First-principles data

monoclinic HfMoN2 [C2/m]
functional: LDA (VWN)
N(E) within ~0.4 eV of EF: 0.340 states/eV per atom

TaW3S7Se [P3m1]
functional: GFN1-xTB (tight binding)
N(E) within ~0.4 eV of EF: 0.233 states/eV per atom

HfNi6Ge3Si3 [P-6m2]
functional: DFT (r2SCAN)
N(E) within ~0.4 eV of EF: 0.526 states/eV per atom

sigma-AlTa2
functional: DFT-PBEsol
N(E) within ~0.4 eV of EF: 0.623 states/eV per atom

monoclinic MnNPV [Cc]
functional: DFT (r2SCAN)
remark: doubtful: the average over energy may be far from the value at the Fermi level itself, and can even change the other way
N(E) within ~0.4 eV of EF: 0.718 states/eV per atom

monoclinic C5Mo6 [C2/m], +1.6% equibiaxial strain in (001)
functional: PW91
N(E) within ~0.4 eV of EF: 0.609 states/eV per atom

selenospinel CuRh2Se4, +1% biaxial strain in (110), no Poisson relaxation
functional: DFT-PBEsol
remark: doubtful: the average over energy may be far from the value at the Fermi level itself, and can even change the other way
N(E) within ~0.4 eV of EF: 0.447 states/eV per atom

trigonal AlB2N3 [P3m1]
functional: rev-vdW-DF2
remark: doubtful: the average over energy may be far from the value at the Fermi level itself, and can even change the other way
N(E) within ~0.4 eV of EF: 0.179 states/eV per atom

hexagonal C2GeSn3 [P63mc], -2.25% biaxial strain in (0001), no Poisson relaxation
functional: DFT (r2SCAN)
N(E) within ~0.4 eV of EF: 0.191 states/eV per atom
energy relative to the unstrained structure: 14.49 meV per atom
direction-averaged in-plane stress σip (positive for tension): -5.334 GPa

trigonal Nb2S8SnZr [P3m1], -1.6% equibiaxial strain in (0001)
functional: PBE+D3(BJ)
N(E) within ~0.4 eV of EF: 0.322 states/eV per atom
energy relative to the unstrained structure: 5.761 meV per atom
direction-averaged in-plane stress σip (positive for tension): -3.000 GPa

orthorhombic Fe2MnNi9 [Cmmm], +3% equibiaxial strain in (100)
functional: DFT-PBE
N(E) within ~0.4 eV of EF: 0.812 states/eV per atom
spin polarization near the Fermi level: -38.56 %
maximum site-projected spin moment: 3.268 μ_B

stage-1 C8Rb, -0.75% uniaxial strain parallel to [010]
functional: PBE+D3
remark: doubtful
N(E) within ~0.4 eV of EF: 0.183 states/eV per atom

orthorhombic B4CrMn [Pmmm], constrained to the NbMnB4 lattice
functional: DFT (r2SCAN)
N(E) within ~0.4 eV of EF: 0.389 states/eV per atom
spin polarization near the Fermi level: 5.01 %
maximum site-projected spin moment: 3.037 μ_B

hP12-B2W
functional: DFT-PBE
N(E) within ~0.4 eV of EF: 0.263 states/eV per atom

trigonal AuCu5Sn6 [P-3m1]
functional: optB86b-vdW
N(E) within ~0.4 eV of EF: 0.329 states/eV per atom

monoclinic CoNi2RuSi8 [P2/m], -2.4% equibiaxial strain in (001)
functional: DFT-PBE
N(E) within ~0.4 eV of EF: 0.281 states/eV per atom
energy relative to the unstrained structure: 11.82 meV per atom
direction-averaged in-plane stress σip (positive for tension): -6.074 GPa

Fe5B2Si [I4/mcm], -1.6% biaxial strain in the (001) plane
functional: DFT-PBE
N(E) within ~0.4 eV of EF: 0.838 states/eV per atom
spin polarization near the Fermi level: -40.28 %
maximum site-projected spin moment: 1.998 μ_B
direction-averaged in-plane stress σip (positive for tension): -5.466 GPa

Ru2PtAg [P3m1], +3% biaxial strain in the (0001) plane
functional: DFT (r2SCAN)
N(E) within ~0.4 eV of EF: 0.717 states/eV per atom
direction-averaged in-plane stress σip (positive for tension): 12.18 GPa

trigonal Mo2N6TaW3 [P3m1], +1.6% biaxial strain in (0001), no Poisson relaxation
functional: DFT (r2SCAN)
N(E) within ~0.4 eV of EF: 0.513 states/eV per atom
energy relative to the unstrained structure: 12.94 meV per atom
direction-averaged in-plane stress σip (positive for tension): 12.37 GPa

trigonal Ge2Ni5Ru3Si2 [P3m1], +0.8% equibiaxial strain in (0001)
functional: DFT-PBEsol
N(E) within ~0.4 eV of EF: 0.633 states/eV per atom
energy relative to the unstrained structure: 1.978 meV per atom
direction-averaged in-plane stress σip (positive for tension): 3.348 GPa

Ti3V2Si3 [P63/mcm]
functional: DFT (r2SCAN)
N(E) within ~0.4 eV of EF: 0.621 states/eV per atom

tetragonal CoGa8Y2 [P4/mmm]
functional: DFT-PBEsol
N(E) within ~0.4 eV of EF: 0.364 states/eV per atom

tetragonal Ge2PbSi [P-4m2]
functional: revTPSS
N(E) within ~0.4 eV of EF: 0.140 states/eV per atom

hexagonal S3SnTeW [P-6m2]
functional: DFT (LDA)
N(E) within ~0.4 eV of EF: 0.229 states/eV per atom

hexagonal Al6BaEuRu4 [P6/mmm]
functional: DFT-PBEsol
N(E) within ~0.4 eV of EF: 1.012 states/eV per atom
spin polarization near the Fermi level: 32.96 %
maximum site-projected spin moment: 6.502 μ_B

trigonal Cd3Cu2MgO6 [P31m]
functional: r2SCAN+rVV10
N(E) within ~0.4 eV of EF: 0.361 states/eV per atom
spin polarization near the Fermi level: -91.51 %
maximum site-projected spin moment: 0.632 μ_B

trigonal Cu7In4Ni [P-3m1], at 8 GPa
functional: DFT (r2SCAN)
N(E) within ~0.4 eV of EF: 0.241 states/eV per atom

trigonal C3Ge3Si5Ta [P3m1]
functional: WC
N(E) within ~0.4 eV of EF: 0.266 states/eV per atom

Si8C5Ge3 [Pm]
functional: PW91
N(E) within ~0.4 eV of EF: 0.186 states/eV per atom

rhombohedral Fe2Pt3 [R-3m], ISPIN = 1
functional: r2SCAN+rVV10
N(E) within ~0.4 eV of EF: 1.410 states/eV per atom

trigonal ReS8TiW2 [P3m1], +2% strain along [11-20], no Poisson relaxation
functional: PBE+D3(BJ)
remark: doubtful
N(E) within ~0.4 eV of EF: 0.288 states/eV per atom
spin polarization near the Fermi level: 12.11 %
maximum site-projected spin moment: 0.322 μ_B

monoclinic Se4TaW [C2/m], +3% uniaxial strain parallel to [001]
functional: optB88-vdW
remark: doubtful
N(E) within ~0.4 eV of EF: 0.458 states/eV per atom